Calculated properties

Task: estimate the transition-state theory on r2SCAN+rVV10 result for the reaction O-VOCl2* + NH3 → O-VOCl(NH2)* + HCl (co-reactant's ligand exchange; following O-H* + VOCl3 → O-VOCl2* + HCl; the grafted V is bonded to one O of the surface) on α-cristobalite SiO2(101) surface with a single-silanol density of 4.9 nm⁻² (lateral cell area of 1.63 nm²) (remark: this method missed its lab check on barriers; the products lie above the transition state).
Answer: common logarithm of the barrier-crossing frequency per free site, in s⁻¹, from the gas at 1 Torr and 100 °C 0.3, common logarithm of the barrier-crossing frequency per free site, in s⁻¹, from the gas at 1 Torr and 200 °C 0.5, common logarithm of the barrier-crossing frequency per free site, in s⁻¹, from the gas at 1 Torr and 300 °C 0.6, common logarithm of the barrier-crossing frequency per free site, in s⁻¹, from the gas at 1 Torr and 400 °C 0.8, base-10 logarithm of the rate constant (s⁻¹) at 100 °C, with the adsorbed state as the initial state 0.7 and base-10 logarithm of the rate constant (s⁻¹) at 200 °C, with the adsorbed state as the initial state 3.2

Task: estimate the HSE06 ΔSCF on r2SCAN+rVV10 geometries result for a Cl atom (in Cl2HSi; bonded to Si; Cl-Si 2.03 Å) of reacted SiHCl3 (split into Cl2HSi (on O) and Cl (on Zn)) on wurtzite ZnO(10-10) face after fluorination to 11.9 F atoms per nm² (at a coverage of 0.75/nm²) (remark: its lab check passed, but had no case like this; the surface is metastable, as it has a lower form; other products may be lower).
Answer: Cl 2p3/2 core-level binding energy (CLBE, from the surface's pre-adsorption vacuum level, aligned to one measured peak) 206.82 eV